Calculated properties

Sc5SiSeS3 (Cm) (-1.2% biaxial strain in the (010) plane) was studied in PET-OMat-S (machine-learned potential), where its energy relative to the unstrained structure equals 3.920 meV atom⁻¹ and its average in-plane stress (tensile positive) equals -2.866 GPa.

Hg2Mg3Se5 (I-4m2, #119) (+1.5% (001) biaxial strain) was studied in MACE-MPA-0 (machine-learned potential), where its energy relative to the unstrained structure equals 1.558 meV atom⁻¹ and its average in-plane stress (tensile positive) equals 0.576 GPa.

Sc2ZnSb4 (P-4m2) (-0.8% biaxial strain in the (001) plane) was studied in r2SCAN (remark: doubtful), where its energy relative to the unstrained structure equals 1.418 meV atom⁻¹.

Within PET-OMAD-S (machine-learned potential), La2NiPdPt8 (P6/mmm, #191) (-2% (10-10) biaxial strain) is found to have an energy relative to the unstrained structure of 12.80 meV atom⁻¹ and an average in-plane stress (tensile positive) of -5.807 GPa.